| formula | space group | case | method | remark | highest thermodynamically stable charge state [e] | lower end of the stable charge-state range [e] |
|---|---|---|---|---|---|---|
| zinc-blende GaP | F-43m | Fe at an interstitial site (Fe_i) | DFT-HSE06 | a lower state may be missing; this method missed its lab check | 2 | 0.00 |